BiFeO$_{6}$Sr$_{2}$ (space group P2$_{1}$/c, no. 14)
functional: r2SCAN+U
FM stabilisation energy against the most favourable competing order: -80 meV per magnetic atom

CuFe$_{2}$S$_{2}$Se$_{2}$Tl (space group I$\bar{4}$m2, no. 119)
functional: r²SCAN
FM stabilisation energy against the most favourable competing order: -418 meV per magnetic atom

Be$_{3}$Mn (space group I4/mmm, no. 139)
functional: r²SCAN
remark: the magnetic order is undecided
FM stabilisation energy against the most favourable competing order: 0.0 meV per magnetic atom

BiFeO3 (space group Cc)
functional: r²SCAN
FM stabilisation energy against the most favourable competing order: -209 meV per magnetic atom

Cu4VO4 (space group P21/m)
functional: r2SCAN+U
FM stabilisation energy against the most favourable competing order: -75 meV per magnetic atom

Al$_{6}$MgNi$_{4}$O$_{16}$Si (space group I$\bar{4}$2d, no. 122)
functional: r²SCAN
FM stabilisation energy against the most favourable competing order: -5 meV per magnetic atom

As$_{2}$BeMn$_{6}$Nb$_{6}$Si$_{3}$ (space group P3, no. 143)
functional: r²SCAN
FM stabilisation energy against the most favourable competing order: -35 meV per magnetic atom

B$_{4}$Mn$_{4}$TaW$_{2}$ (space group I4/mmm, no. 139)
functional: r²SCAN
FM stabilisation energy against the most favourable competing order: 7 meV per magnetic atom